crystal  symmetry  system  functional  remark  result
N substituting for O at the 180° domain wall on (010) in ferroelectric orthorhombic (Pca2_1) ZrO2  -  Pbca-type wall (tetragonal X_2⁻ mode changes sign, polar layers in register), net charge -1, defect at fractional position (0.25, 0.25, 0.25) of the nonpolar parent, O site with CN = 4, wall area 54 Å² per defect, wall migration by the shift-across path (O crosses the cation plane)  PBEsol on r²SCAN+rVV10 geometries  not checked against measurements  domain-wall propagation barrier in the absence of the defect, at equal wall area 0.650 eV
oxygen-deficient ZrO2 in the antipolar Pbca phase, with 1.56% of oxygen sites empty and no charge compensation  -  variable-cell relaxation to zero stress, Zr32O63 supercell  r²SCAN+rVV10  -  volume/cation 33.59 Å^3
vacuum-separated Hf0.5Zr0.5O2 (101) slab containing 4 cation planes and constructed from the non-centrosymmetric orthorhombic structure (space group Pca2_1)  -  c as the polar axis, Hf and Zr alternating plane by plane, 37 Å² slab cell with 1 × (F replacing O on its negative face plus F⁻ added on its positive face)  r²SCAN+rVV10  not checked against measurements  surface energy (mean of both faces, relative to the crystal and free HF and H2O at 0 K) 1.3 J/m²; E_rel w.r.t. bulk monoclinic P21/c, HF(g) and H2O(g) at 0 K 760.6 meV per cation; bulk energy of the parent phase with respect to monoclinic P21/c bulk 38.7 meV per cation; ΔE per added surface charge pair vs. the bare slab (HF consumed, H2O released, ΔE < 0 is favorable) -3.749 eV; vacuum-level shift on going from the negatively to the positively polarised face -0.94 eV; IP − IP_bare (each from the bulk valence band edge and averaged over both faces) 1.29 eV
amorphous Al2O3 surface with an OH density of 7.2 nm⁻²  -  reaction O-H* + MoCl5 → O-MoCl4* + HCl at a full inhibitor layer of pivalic acid (bound by tBuCOOH + OH* → C5H9O2* + H2O; 3.6 per nm²), less one molecule per cell,, 1.11 nm² supercell  r²SCAN+rVV10  not checked against measurements; one patch of a glass that a learned potential made; the slab has a lower form  ΔE_rxn (separated reactants → separated products) 0.18 eV
diamond cubic Si  Fd-3m  interstitial C, charge +1, spin 1/2, about C2v symmetry  r²SCAN on HSE06 geometries  -  combined contribution of all carbon atoms to the net spin magnetisation 0.54 electrons; combined contribution of all silicon atoms to the net spin magnetisation 0.46 electrons
an isolated pair of neutral Ga and Hg atoms  -  lowest electronic state found, relative to the separate atoms  scalar-relativistic r²SCAN  not checked against measurements  interaction energy ΔE_int at 0.8 Å 524.8 eV; interaction energy ΔE_int at 0.9 Å 325.9 eV; interaction energy ΔE_int at 1 Å 206.7 eV; interaction energy ΔE_int at 1.1 Å 130.8 eV; interaction energy ΔE_int at 1.2 Å 83.30 eV; interaction energy ΔE_int at 1.3 Å 53.32 eV
a-InGaZnO4 (cooling rate 270 K/ps)  -  Zn atom (bonded to 5 O; 2.17 Å from the defect) at an O vacancy (charge +2; the missing O was bonded to 3 In and 1 Zn; nearest metals In at 1.8 Å, Zn at 2.2 Å, In at 2.4 Å, In at 2.6 Å and Zn at 3.3 Å)  HSE06 on r²SCAN geometries  such values missed their lab check; a learned potential made the glass; includes a lasting rearrangement of the glass  zinc-67 quadrupolar coupling C_Q 19.0 MHz
hydroxylated (-111) face of monoclinic-phase HfO2 bearing 2.3 terminal and 2.3 bridging OH groups per square nanometer  -  N atom (in C2H7N, which has no bond to the surface; bonded to H and 2 C; donating an H bond to O) of reacted Zr(NMe2)4 (split into C6H18N3Zr (on Hf and O) and C2H7N (with H from the slab, with no bond to the surface)), surface coverage 0.76 nm⁻²  r²SCAN+rVV10  other products may be lower  N–H bond length 1.02 Å; smallest bond length d(N–C) 1.44 Å; longest N–C bond 1.45 Å; H···O distance of the donated hydrogen bond 2.02 Å; z coordinate relative to the highest non-hydrogen atom of the slab without adsorbate 1.9 Å
the gas-phase dissociative ionization e⁻ + Mo(iPrCp)H → MoH + iPrCp⁺ (rearranged) + 2 e⁻  -  -  PBE0-D3(BJ)//ωB97X-D3(BJ)  not checked against measurements; a ground state's spin is unsure  thermochemical onset at 0 K 9.93 eV
elementary step CH3CCH* + * → CH3CC* + H* on NiSi2(111) with Si termination  -  -  RPBE//rev-vdW-DF2  -  activation energy from the adsorbed reactant 1.31 eV; E_TS − E(gas-phase reactant) 0.35 eV
wurtzite GaN  -  Rh interstitial (Rh_i), overall spin moment 1 μB when the defect charge is 0, 0 μB when it is -1, metastable arrangement when it is 0  r2SCAN  from an extrapolated curve; such barriers missed their lab check, and real ones can be far lower  classical h⁺ capture barrier (CCD curve crossing, q_initial = -1) 1.07 eV
gas-phase reaction ZrF4(PH3) → ZrF4 + PH3  -  -  a collision-limit estimate on r²SCAN-D4//PBE0-D3(BJ)  not checked against measurements  maximum possible log10 k∞ at 200 °C, k∞ in s⁻¹ 12.3; maximum possible log10 k∞ at 300 °C, k∞ in s⁻¹ 13.1